Within DFT (PBE), PtPd3GeSi3 (Pm) is found to have a mean distance between the palladium site and the 10 closest atoms of 2.710 Å.